With r2SCAN+rVV10, we obtain for Cs2GeOSeS (space group C2/m) a ΔH_f of -1.41 eV/atom.

Calculations on intermetallic CrFe3Ir12 (space group No. 123) with r2SCAN yield a ΔH_f of -0.12 eV/atom.

With r2SCAN, we obtain for Bi3AsO7 (space group No. 20) a ΔH_f of -1.25 eV/atom.

With r2SCAN, we obtain for LaO(NO3) (space group No. 59) a ΔH_f of -1.79 eV/atom.

With r2SCAN+U+rVV10, we obtain for Tl2Cu3(AsF6)F6 (space group No. 166) a ΔH_f of -1.97 eV/atom.

Calculations on C14H13Cl2NO3 (space group No. 2) with r2SCAN+rVV10 yield a ΔH_f of -0.17 eV/atom.

Calculations on intermetallic Mg8Ag6Al (space group No. 148) with r2SCAN yield a ΔH_f of -0.11 eV/atom.

Calculations on CeIr2B2C (space group I4/mmm) with r2SCAN yield a ΔH_f of -0.69 eV/atom.

With r2SCAN+rVV10, we obtain for NiH3IO6·6H2O (space group Pc) a ΔH_f of -0.97 eV/atom.

Calculations on Sm6TcO12 (space group R-3) with r2SCAN yield a ΔH_f of -3.30 eV/atom.

Calculations on ZrCoCuAl (space group F-43m) with r2SCAN yield a ΔH_f of -0.41 eV/atom.

Calculations on PbGaSbO6 (space group No. 163) with r2SCAN yield a ΔH_f of -1.50 eV/atom.

With r2SCAN, we obtain for Ir3Si (space group I4/mcm) a ΔH_f of -0.40 eV/atom. In the lab, Ir3Si (I4/mcm) shows a formation enthalpy of -36.7 kcal/mol, or -0.398 eV/atom (298 K).

Calculations on thallium silver bismuth bromide (TlAgBiBr6) (space group No. 163) with r2SCAN+rVV10 yield a ΔH_f of -0.65 eV/atom.

Calculations on Na2HfWO6 (space group R-3) with r2SCAN yield a ΔH_f of -2.74 eV/atom.

With r2SCAN, we obtain for magnesium iron germanide (MgFe6Ge6) (space group No. 71) a ΔH_f of -0.06 eV/atom.